When a surface Hf atom (bonded to 6 O, and to O of the adsorbate; 1.1 Å below the adsorbate-free surface's top heavy atom) beside intact adsorbed EtOH on HfO2(001) (monoclinic, hydroxylated, bridging OH at 7.6 nm⁻²) (0.95 nm⁻² coverage) is calculated with HSE06 ΔSCF on r²SCAN+rVV10 geometries (remark: its lab check passed, but had no case like this; its calibration, in a metal, may not carry over; less sure for a transition metal in a compound), the Hf 4f7/2 BE (vs. E_vac of the adsorbate-free surface, one-point calibration to experiment) is 21.45 eV.